Simulation summary

With the Wannier-Mott model (on r2SCAN's masses and permittivity), we obtain for cubic CdS4Zn3 [P-43m] (remark: by the Wannier-Mott model) a calculated binding energy of the exciton associated with the optical gap of 0.06 eV.
Calculations on monoclinic AsCdPSi [Cc] with the Wannier-Mott model (on r2SCAN's masses and permittivity) (remark: by the Wannier-Mott model) yield a calculated binding energy of the exciton associated with the optical gap of 0.02 eV.
Calculations on GeSi7 [P-43m] with the Wannier-Mott model (on r2SCAN's masses and permittivity) (remark: by the Wannier-Mott model) yield a calculated binding energy of the exciton associated with the optical gap of 0.01 eV.
With the Wannier-Mott model (on r2SCAN's masses and permittivity), we obtain for rhombohedral Al2S5SeZn3 [R3] (remark: by the Wannier-Mott model) a calculated binding energy of the exciton associated with the optical gap of 0.12 eV.
Calculations on orthorhombic S3Sc2 [Fddd] with the Wannier-Mott model (on r2SCAN's masses and permittivity) (remark: by the Wannier-Mott model) yield a calculated binding energy of the exciton associated with the optical gap of 0.07 eV.
With the Wannier-Mott model (on r2SCAN's masses and permittivity), we obtain for CdBeO2 [I-42d] (remark: by the Wannier-Mott model) a calculated binding energy of the exciton associated with the optical gap of 0.18 eV.
Calculations on monoclinic Mo2S3Se [P2_1/m] with the Wannier-Mott model (on r2SCAN's masses and permittivity) (remark: by the Wannier-Mott model) yield a calculated binding energy of the exciton associated with the optical gap of 0.04 eV.
Calculations on Zn3Se2S [Cc] with the Wannier-Mott model (on r2SCAN's masses and permittivity) (remark: by the Wannier-Mott model) yield a calculated binding energy of the exciton associated with the optical gap of 0.04 eV.
Calculations on monoclinic AgRhS2 [P2_1/m] with the Wannier-Mott model (on r2SCAN's masses and permittivity) (remark: by the Wannier-Mott model) yield a calculated binding energy of the exciton associated with the optical gap of 0.02 eV.
Calculations on cubic Cd3MgTe4 [P-43m] with the Wannier-Mott model (on r2SCAN's masses and permittivity) (remark: by the Wannier-Mott model) yield a calculated binding energy of the exciton associated with the optical gap of 0.03 eV.
Calculations on rutile SnO2 [P42/mnm] with the Wannier-Mott model (on r2SCAN's masses and permittivity) (remark: by the Wannier-Mott model) yield a calculated binding energy of the exciton associated with the optical gap of 0.15 eV.
With the Wannier-Mott model (on r2SCAN's masses and permittivity), we obtain for monoclinic Ga3InN4 [Cm] (remark: by the Wannier-Mott model) a calculated binding energy of the exciton associated with the optical gap of 0.04 eV.
With the Wannier-Mott model (on r2SCAN's masses and permittivity), we obtain for monoclinic Ag2GeHgSSe3 [Cm] (remark: by the Wannier-Mott model) a calculated binding energy of the exciton associated with the optical gap of 0.01 eV.
With the Wannier-Mott model (on r2SCAN's masses and permittivity), we obtain for CuAu-ordered AsGa2P (remark: by the Wannier-Mott model) a calculated binding energy of the exciton associated with the optical gap of 0.01 eV.
With the Wannier-Mott model (on r2SCAN's masses and permittivity), we obtain for orthorhombic CaSiSr [Pnma] (remark: by the Wannier-Mott model) a calculated binding energy of the exciton associated with the optical gap of 0.01 eV.
Calculations on Sr2SeS [R-3m] with G0W0 with the Bethe-Salpeter equation (from r2SCAN) (remark: another exciton's) yield a calculated binding energy of the exciton associated with the optical gap of 0.31 eV.
With the Wannier-Mott model (on r2SCAN's masses and permittivity), we obtain for C40 CrSi2 [P6_222] (remark: by the Wannier-Mott model) a calculated binding energy of the exciton associated with the optical gap of 0.02 eV.